DFT results

Crystal & System & Functional & Remark & Result \\
\hline
amorphous InGaZnO$_4$ & In atom (neighbours O at 2.12, 2.14, 2.20 and 2.25 Å; H at 1.87 Å; nearest metal Zn at 2.98 Å; 1.87 Å from the defect) at an O vacancy holding one H (charge +1; as H on metal; the missing O was bonded to 2 In and 2 Zn; nearest metals In at 2.0 Å, Zn at 2.2 Å, Zn at 2.2 Å, In at 2.6 Å and Zn at 3.2 Å) & LAK on r2SCAN geometries & such values missed their lab check, which had only other elements; a learned potential made the glass & quadrupole coupling C_Q of ¹¹⁵In 278 MHz; field-gradient asymmetry η 0.37 \\
amorphous In-Zn oxide (In:Zn = 1:1) & O atom (bonded to 3 In and 1 Zn; 3.31 Å from the defect) at an O vacancy (charge 0; the missing O was bonded to 1 In and 3 Zn; nearest metals Zn at 1.4 Å, Zn at 1.8 Å, Zn at 1.9 Å, In at 2.3 Å and Zn at 3.0 Å) & LAK on r2SCAN geometries & such values missed their lab check; a learned potential made the glass & quadrupole coupling C_Q of ¹⁷O 1.85 MHz \\
surface-hydroxylated m-ZrO$_2$($\bar{1}$11) (4.5 OH_br/nm²) & C atom (in C9H24N3Zr; bonded to 3 H and N; one of 3 alike) of the adsorbed product of the step O-H* + Zr(NEtMe)4 → O-Zr(NEtMe)3* + HNEtMe, surface concentration Γ = 0.75 nm⁻² & r2SCAN on r2SCAN+rVV10 geometries & the product may have lower forms & Bader charge of C (ground state) 0.28 e; Bader charge of C (with the core hole, counting its charge) -0.82 e; adsorbate's gain of Bader electrons with the core hole (which overstates the charge transfer) 0.17; range of the initial-state C 1s shifts over the like atoms (highest less lowest) 0.11 eV \\
a 3-atom Au cluster on Ru(0001) & lowest form found, unreacted with the surface & DFT (PBEsol) & the same calculation in r2SCAN+rVV10 missed its lab check & binding energy per atom against isolated adatoms (positive if bound) 0.12 eV; energy to detach one atom as an isolated adatom 0.24 eV; energy per atom relative to the bulk metal -0.07 eV; binding energy per atom against free atoms (positive if bound) 3.80 eV \\